formula, space group, method, result
Fe2BiRbO5, "P2/c, #13", r²SCAN+rVV10, maximum local moment m_max 3.49 Bohr magnetons; saturation magnetisation μ_0M_s 0.00 T; energy by which FM order is favored over the best competing order -392 meV per magnetic atom
Au3In, P63/mmc, r2SCAN meta-GGA, mass per unit volume 15.85 g/cm3; atomisation energy per atom 3.30 eV per atom; total density of states (TDOS) at E_F 0.33 per eV per atom
TaTi2O6, "P4_2/mnm, #136", r2SCAN meta-GGA, formation energy -3.22 eV per atom
Mn2BaO3, "Immm, #71", r²SCAN+U, formation energy -2.31 eV per atom
MnBa2Sb2O, "I-4m2, #119", r2SCAN meta-GGA, mean atomic volume 29.6 Å³/atom
Ti4Pb2O9F2, "C2/m, #12", r2SCAN meta-GGA, mean atomic volume 12.4 Å³/atom
Al2SiS, "I-42d, #122", r2SCAN meta-GGA, mean atomic volume 21.6 Å³/atom
EuO3H5Cl, "Pmn2_1, #31", "the learned potential PET-OMATPES, at its own relaxed structure and not DFT's", "volume of the structure optimised with an ML potential alone 11.24 Å³/atom; formation energy (MLIP relaxation, no DFT) -1.477 eV per atom; distance to the convex hull for the structure optimised solely with a machine-learnt potential 59 meV per atom"
CdPd2Ti, "Fm-3m, #225", r2SCAN meta-GGA, bulk elastic modulus 154 GPa
Cu2CrF9, C2/c, r²SCAN+U, mass per unit volume 4.39 g/cm3; energy above the convex hull of competing phases 0 meV per atom
ZnCuCa2, "Amm2, #38", r2SCAN meta-GGA, mass per unit volume 3.48 g/cm3; energy above the convex hull of competing phases 2 meV per atom; atomisation energy per atom 2.56 eV per atom; total density of states (TDOS) at E_F 0.62 per eV per atom
Hf2Se3S3, "Pm, #6", r²SCAN+rVV10, magnetization M 0.00 μB per atom
Ti2LaSi2, "I4/mmm, #139", DFT (PBE), magnetization M 0.17 μB per atom
MnZnS2, "Pna2_1, #33", r²SCAN+rVV10, magnetization M 0.00 μB per atom
CuLuPbS3, "Cmcm, #63", r²SCAN+rVV10, formation energy -1.29 eV per atom
W2Ba4Na2O11, "Amm2, #38", r2SCAN meta-GGA, mass per unit volume 6.35 g/cm3; energy above the convex hull of competing phases -49 meV per atom; atomisation energy per atom 5.80 eV per atom